crystal; symmetry; case; method; remark; result
α-cristobalite SiO2 (101) with silanol number αOH = 4.9 nm⁻² (single silanols); -; "O atom (in C4H12NO3Si; bonded to 2 O) of the adsorbed product of the step O-SiMe2(NMe2)* + O3 → O-SiMe(NMe2)(OOOMe)* (earlier: SiMe2(NMe2)2 binds at O-H and loses NMe2 as HNMe2), adsorption density 0.61 nm⁻²"; r²SCAN ΔSCF on r²SCAN+rVV10 geometries; "not checked against measurements; the product may have lower forms"; initial-state part of the O 1s shift (relative to O bonded to 2 O in gaseous O3) -4.83 eV
substitutional Ni at the Si site 0.7 Å below the Si/Ti-terminated TiSi(210) surface; -; b < c < a setting; BEEF-vdW on rescaled rev-vdW-DF2 geometries; the same calculation in rev-vdW-DF2 missed its lab check on pure metals; "substitution energy relative to bulk Si and ferromagnetic bulk Ni 1.06 eV; segregation energy relative to the equivalent site 5.0 Å below the surface (negative if this site is favored) 0.15 eV"
zinc telluride (ZnTe); -; Ge_{Zn}, lowest formation energy configuration for each q; r2SCAN; not checked against measurements; "relaxation volume for q = +1, EF at the VBM 15.0 Å3; V_rel (q = +1, EF = CBM) 31.2 Å3; dE_f/dε_∥ ((001) biaxial strain, tension positive, charge state +1, EF = E_VBM) -43 meV/%; strain derivative of the defect formation energy under uniaxial tension along [110], charge state +1, Fermi level at the VBM -21 meV/%"
a free-standing (101) film of 6 cation layers cut from anatase (I41/amd) TiO2; -; 2×1 cell, bare, doped with 1 Ge for Ti per 39 Å² cell, dopants in the middle layers; r²SCAN on r²SCAN+rVV10 geometries; not checked against measurements; "solution energy (taking up rutile GeO2 and giving off rutile TiO2) 0.353 eV per Ge; magnitude of the doping-induced change in the vacuum-level step 0.02 eV"
bare β-Mo2N(001); -; ordered monolayer of the thiol C4H10S (R-SH → RS* + ½ H2, R = butyl), 5.54 × 10¹⁴ molecules/cm², 1 per cell; r²SCAN+rVV10 on rev-vdW-DF2 geometries; "not checked against measurements; r2SCAN+rVV10's magnetism here may be an artefact"; φ (uncoated substrate) 3.81 eV
rutile TiO2; P42/mnm; Os on Ti's site, charge +1, spin 3/2, about D2h symmetry, nucleus: Ti with 6 O at 1.89 to 2.01 Å, 3.02 Å from the atom with the most spin, mean of 2 alike; DD-PBE0 on HSE06 geometries; not checked against measurements; ⁴⁷Ti quadrupolar coupling constant -15.6 MHz
ZnInGaO4; R3m; P on Zn's site, ordered model, charge +3, no free-carrier scattering, 1e20 defects/cm³; r²SCAN + T-matrix and Boltzmann transport; "this method missed its lab check on dopants that give free carriers; the defect's scattering is probably a little low; the real, disordered material conducts heat much less well"; "average rate of phonon scattering by defects at 0.5 THz from bond-stiffness changes alone 0.099 ns⁻¹; average rate of phonon scattering by defects at 1 THz from bond-stiffness changes alone 2.2 ns⁻¹"
near-interface Si vacancy at nitrided SiO2 on the polar faces of 4H-SiC; -; 1.3 Å into the 4H-SiC from interface 2, the C face, (000-1), of 4H-SiC against nitrided SiO2, at a site bonded to 2 C + 2 N; HSE06; "one site in one model; this method missed its lab check"; isotropic C-13 hyperfine coupling of the atom with the most spin at charge state -3 163.8 MHz
alpha-alumina; #167; N_{O}-Si_{Al} complex, charge -1, spin 1/2, about C1 symmetry, nucleus: N with 1 Si at 1.68 Å and 3 Al at 1.85 to 1.96 Å, part of the defect, 1.68 Å from the atom with the most spin; HSE06; this charge is never the stable one; "isotropic hyperfine parameter A_iso of ¹⁴N 20.4 MHz; ¹⁴N dipolar HFCC A_dip (A∥ = A_iso + 2A_dip) 2.42 MHz; CQ(¹⁴N) 1.01 MHz; ηQ 0.88; spin density integrated over the atom's Voronoi cell 0.042 electrons; site-projected net spin of s character (PAW sphere) 0.007 electrons"
hydrogenated amorphous silicon carbonitride (a-SiCN:H, 21 at.% H, Si46N32C26H28 cell); -; reaction Si-H + H2 → Si-H + H2 of one molecule with one Si-H bond, one representative scissile bond of 1.46 Å, first coordination shells: 1 H and 3 N around the attacked Si, 1 Si around the leaving H; r²SCAN on r²SCAN+rVV10 geometries; "the same calculation in r2SCAN+rVV10 missed its lab check on reaction energies; the glass is a bond-switching model; this glass's gap and easiest reactions may be those of defects; an exchange, so it measures only a rearrangement of the glass"; final-state energy relative to the free reactant molecule and pristine glass (by-product in the gas phase, negative if exoergic) 0.00 eV
hydroxylated m-ZrO2(-111) with 4.5 bridging OH/nm²; -; "band of the bend of OH bonded to Hf and two Zr (the higher in wavenumber of 2 such; one mode per cell) at the reacting site after the step O-H* + O-HfCl3* → (O)2HfCl2* + HCl (earlier: HfCl4 binds at O-H and loses Cl as HCl), 1.3 nm² supercell"; rev-vdW-DF2; "such values missed their lab check in r2SCAN+rVV10; the product may have lower forms"; harmonic frequency ω 858 cm^-1
gas-phase ligand exchange Ni(Me-amd)2 + BH3 → NiH(Me-amd) + BH2N(C(CH3)(NCH3))(CH3); -; Me-amd: N,N'-dimethylacetamidinate; PW6B95-D3(BJ)//ωB97X-D3(BJ); "not checked against measurements; spin-contaminated"; TS enthalpy at 298 K relative to separated reactants (singlet pathway, step 1 of 2) -128.1 kJ mol⁻¹